First-principles data

GeTe (germanium(II) telluride) (F-43m); RPBE; E_f 0.09 eV per atom [observed: GeTe (R3m): formation enthalpy -33.4 kJ/mol, or -0.173 eV/atom (298 K)]
Ga3AlAs4 (Cm), +1.5% uniaxial strain along [001]; PBE; average electron effective mass 0.04 mₑ